Simulation summary

Within HSE06 on r²SCAN geometries, a Ga atom (neighbours O at 1.82, 1.86, 1.88 and 1.91 Å; nearest metal Ga at 2.97 Å; 5.14 Å from the defect) at an O vacancy holding one H (charge 0; as H on metal; the missing O was bonded to 2 Ga and 2 Zn; nearest metals Zn at 1.8 Å, Zn at 2.2 Å, Ga at 2.7 Å, Ga at 3.1 Å and Ga at 3.4 Å) in In-Ga-Zn oxide (amorphous, 1:3:6 metal atomic ratio) (remark: a learned potential made the glass; this form is never the stable one in HSE06) is found to have a s-channel spin population in the atom's projector augmented-wave sphere of 0.002 electrons, a p-projected spin density integrated over the atomic PAW sphere of 0.001 electrons and an on-site d spin population (PAW sphere) of 0.001 electrons.

A Zn atom (neighbours O at 1.98, 1.99, 2.12, 2.12 and 2.27 Å; nearest metal Zn at 2.85 Å; 2.8 Å from the defect) at interstitial H (charge 0; as H on metal; nearest metals Zn at 1.7 Å, Ga at 1.9 Å, Ga at 2.6 Å, Zn at 2.8 Å and Ga at 3.4 Å) in gallium zinc oxide (amorphous, 2 Ga per 1 Zn) was studied in r2SCAN meta-GGA (remark: a learned potential made the glass; the structure isn't a minimum in HSE06; this form is never the stable one in HSE06), where its s-channel spin population in the atom's projector augmented-wave sphere equals -0.001 electrons, its p-projected spin density integrated over the atomic PAW sphere equals -0.001 electrons and its on-site d spin population (PAW sphere) equals 0.000 electrons.